Formula; Symmetry; Case; Method; Remark; Result
chromium diselenide (CrSe2); -; sheet; hybrid DFT (HSE06); -; calculated band gap 0.00 eV
chalcopyrite zinc germanium diarsenide; -; -; mBJ; -; electron band mass 0.08 m_e
WCrN2; Pmma; -; DFT (PBEsol); doubtful: it includes the strain energy of another functional's geometry; ΔE_f -0.53 eV per atom
GST-124 (GeSb2Te4); -; sheet; HSEsol; -; calculated minimum direct band gap 0.720 eV
Co2SSe; P-6m2; -; MACE-MPA-0 (machine-learned potential); -; ΔE_f -0.19 eV per atom
GeSSe; -; sheet, bilayer, one layer rotated by 180°, S directly above Se; DFT (LDA); -; bilayer E_bind per unit area 0.084 J m-2
Bi2Se2Te; -; sheet, bilayer, one layer rotated by 180°, Se directly above Bi; PBE0@PBE; -; calculated band gap 1.77 eV
palladium diarsenide (PdAs2); C2/c; -; DFT (PBEsol); -; ΔE_f -0.28 eV per atom